At the DFT (r2SCAN) level, tetragonal Hf9In2Ti (space group P4/mmm) shows a plasma frequency of 2.33 eV, a rms Fermi velocity of 2.30 ×10⁵ m/s, a resistivity times mean free path of 22.3 ×10⁻¹⁶ Ω m², a lowest plasma frequency of 2.05 eV, a highest plasma frequency of 2.46 eV and a resistivity times mean free path along best axis of 19.9 ×10⁻¹⁶ Ω m².
According to DFT (r2SCAN), AgAu5Zn6 (space group Immm) has a plasma frequency of 8.35 eV, a rms Fermi velocity of 13.4 ×10⁵ m/s, a resistivity times mean free path of 9.75 ×10⁻¹⁶ Ω m², a lowest plasma frequency of 8.12 eV, a highest plasma frequency of 8.52 eV and a resistivity times mean free path along best axis of 9.46 ×10⁻¹⁶ Ω m².
At the DFT (r2SCAN) level, orthorhombic CuPd6V2 (space group Fmmm) shows a plasma frequency of 2.48 eV, a rms Fermi velocity of 2.34 ×10⁵ m/s, a resistivity times mean free path of 21.0 ×10⁻¹⁶ Ω m², a lowest plasma frequency of 2.44 eV, a highest plasma frequency of 2.56 eV and a resistivity times mean free path along best axis of 19.1 ×10⁻¹⁶ Ω m².
According to DFT (r2SCAN), monoclinic BaCu3Ga2 (space group C2/m) has a plasma frequency of 3.94 eV, a rms Fermi velocity of 4.94 ×10⁵ m/s, a resistivity times mean free path of 17.4 ×10⁻¹⁶ Ω m², a lowest plasma frequency of 2.39 eV, a highest plasma frequency of 4.63 eV and a resistivity times mean free path along best axis of 13.3 ×10⁻¹⁶ Ω m².
At the DFT (r2SCAN) level, Sc2H (space group Pna21) shows a plasma frequency of 2.41 eV, a rms Fermi velocity of 2.51 ×10⁵ m/s, a resistivity times mean free path of 22.5 ×10⁻¹⁶ Ω m², a lowest plasma frequency of 2.05 eV, a highest plasma frequency of 2.68 eV and a resistivity times mean free path along best axis of 16.2 ×10⁻¹⁶ Ω m².
At the DFT (r2SCAN) level, orthorhombic Pd6Zn5 (space group Immm) shows a plasma frequency of 5.30 eV, a rms Fermi velocity of 8.99 ×10⁵ m/s, a resistivity times mean free path of 17.2 ×10⁻¹⁶ Ω m², a lowest plasma frequency of 5.05 eV, a highest plasma frequency of 5.52 eV and a resistivity times mean free path along best axis of 16.7 ×10⁻¹⁶ Ω m².
According to DFT (r2SCAN), tetragonal Si3Ti5 (space group I4/mcm) has a plasma frequency of 2.18 eV, a rms Fermi velocity of 1.97 ×10⁵ m/s, a resistivity times mean free path of 23.0 ×10⁻¹⁶ Ω m², a lowest plasma frequency of 1.46 eV, a highest plasma frequency of 2.47 eV and a resistivity times mean free path along best axis of 18.3 ×10⁻¹⁶ Ω m².
At the DFT (r2SCAN) level, rhombohedral AgAu2Ba6Pd (space group R3) shows a plasma frequency of 1.80 eV, a rms Fermi velocity of 2.86 ×10⁵ m/s, a resistivity times mean free path of 46.7 ×10⁻¹⁶ Ω m², a lowest plasma frequency of 1.65 eV, a highest plasma frequency of 2.08 eV and a resistivity times mean free path along best axis of 39.0 ×10⁻¹⁶ Ω m².
At the DFT (r2SCAN) level, orthorhombic AlMgScZn (space group Pmmm) shows a plasma frequency of 5.43 eV, a rms Fermi velocity of 7.86 ×10⁵ m/s, a resistivity times mean free path of 13.5 ×10⁻¹⁶ Ω m², a lowest plasma frequency of 4.24 eV, a highest plasma frequency of 7.09 eV and a resistivity times mean free path along best axis of 8.17 ×10⁻¹⁶ Ω m².
At the DFT (r2SCAN) level, hexagonal Ga3Ni2RuSc3 (space group P-62m) shows a plasma frequency of 3.32 eV, a rms Fermi velocity of 3.44 ×10⁵ m/s, a resistivity times mean free path of 16.8 ×10⁻¹⁶ Ω m², a lowest plasma frequency of 2.54 eV, a highest plasma frequency of 3.64 eV and a resistivity times mean free path along best axis of 14.7 ×10⁻¹⁶ Ω m².
According to DFT (r2SCAN), tetragonal Rh3Si4Y2Zn (space group P-4m2) has a plasma frequency of 4.41 eV, a rms Fermi velocity of 5.03 ×10⁵ m/s, a resistivity times mean free path of 13.6 ×10⁻¹⁶ Ω m², a lowest plasma frequency of 2.81 eV, a highest plasma frequency of 5.03 eV and a resistivity times mean free path along best axis of 10.7 ×10⁻¹⁶ Ω m².
At the DFT (r2SCAN) level, triclinic Ag7AuPd4 (space group P-1) shows a plasma frequency of 5.69 eV, a rms Fermi velocity of 8.34 ×10⁵ m/s, a resistivity times mean free path of 13.3 ×10⁻¹⁶ Ω m², a lowest plasma frequency of 5.29 eV, a highest plasma frequency of 6.04 eV and a resistivity times mean free path along best axis of 12.2 ×10⁻¹⁶ Ω m².